[hybrid DFT (HSE06)] β-copper tetraiodomercurate(101) surface, 11.1 Å slab: EA = 4.14 eV
[PBE+D3] MgHg4S5 (I-4m2), (100) surface, 4.1 Å film: EA = 3.66 eV
[DFT (PBE)] In2AlP2As(11-20) surface (P3m1, trigonal), 6.2 Å slab: EA = 4.61 eV
[HSE06@PBE] SnGe2Se2Te (P3m1), (11-20) surface, 6.2 Å film: EA = 4.09 eV
[rev-vdW-DF2] BaSnPCl (R3m, rhombohedral), ultrathin sheet, 1 monolayer (remark: doubtful): EA = 3.86 eV
[rSCAN] Si (elemental silicon), (311) surface plane, H-capped slab of thickness 9.8 Å: EA = 3.68 eV
[HSE06@PBE] SnHfO4(100) surface (Cmmm, orthorhombic), 10.2 Å slab: EA = 5.64 eV
[HSE06@PBE] BN (boron nitride) (P-6m2, hexagonal), ultrathin sheet, 2-layer-thick film (remark: doubtful): EA = 0.96 eV [experiment: BN (cubic, F-43m): electron affinity -0.3 eV]
[DFT-LDA] GaAlNP(11-20) surface (P3m1, trigonal), 7.0 Å slab: EA = 4.19 eV
[RPBE] ordered Sn0.25Ge0.75(11-20) surface (R3m, rhombohedral), H-capped slab of thickness 8.5 Å: EA = 3.72 eV
[PBE+D3(BJ)] CdI2-type anhydrous magnesium chloride, ultrathin sheet, 4-layer-thick film: EA = 2.33 eV
[DFT (PBEsol)] LaAgZnAs2(11-20) surface (P3m1, trigonal), 6.4 Å slab: EA = 3.54 eV
[HSE06@PBE] BeCdZnSe3(11-20) surface (P3m1, trigonal), 5.9 Å slab: EA = 3.50 eV
[PBE+D3(BJ)] B4 magnesium selenide(10-10) surface, 11.0 Å slab: EA = 3.54 eV
[DFT (PBE)] AlSb (aluminium antimonide), (110) surface plane, 6.6 Å slab: EA = 4.85 eV [experiment: electron affinity 3.6 eV (single crystal, (110) face, 300 K)]
[DFT-LDA] ScTlSe2(11-20) surface (R-3m, rhombohedral), 7.8 Å slab: EA = 3.80 eV
[DFT (PBEsol)] CsBaI3 (Pnma), (010) surface, 10.5 Å film: EA = 2.17 eV
[hybrid DFT (HSE06)] CaCdAsBr (P-6m2), (11-20) surface, 9.6 Å film: EA = 2.72 eV
[hybrid DFT (HSE06)] Al3As2Sb(100) surface (I-4m2, tetragonal), 6.3 Å slab: EA = 4.86 eV
[PBEsol+D3(BJ)] ordered Ge0.5Si0.5O2(100) surface (Cmmm, orthorhombic), 6.1 Å slab: EA = 5.17 eV
[HSE06@PBE] vacancy-ordered double perovskite caesium hafnium chloride(111) surface, 11.9 Å slab: EA = 1.93 eV
[hybrid DFT (HSE06)] InGaSe2 (P-3m1), sheet, 3 layers (remark: doubtful): EA = 4.31 eV
[r²SCAN+rVV10] In3AlP4 (Cm), (010) surface, 4.1 Å film: EA = 3.59 eV
[DFT (r2SCAN)] ordered ZnS0.5Se0.5(11-20) surface (P3m1, trigonal), 3.9 Å slab: EA = 3.06 eV
[HSE06@PBE] beta-tritin tetranitride(0001) surface (P6_3/m, hexagonal), 5.2 Å slab: EA = 5.48 eV
[DFT (PBEsol)] CaCl2-type CaBr2 (Pnnm), (001) surface, 8.6 Å film: EA = 2.32 eV
[revPBE] Y3AlO6 (Cm), (010) surface, 3.5 Å film: EA = 1.63 eV
[DFT (PBEsol)] Na3LiAgCl3Br2(100) surface (Imm2, orthorhombic), 7.9 Å slab: EA = 3.13 eV
[rev-vdW-DF2] ZrSSe (C2/m, monoclinic), ultrathin sheet, 2-layer-thick film: EA = 5.45 eV
[DFT (PBE)] HfTiO4 (I-4m2), (100) surface, 3.9 Å film: EA = 3.47 eV
[DFT (PBEsol)] NaTaN2 (R-3m), (11-20) surface, 6.2 Å film: EA = 2.41 eV
[DFT (PBEsol)] GaAs (gallium monoarsenide), (10-10) thin film, thickness ≈ 10 Å: EA = 3.97 eV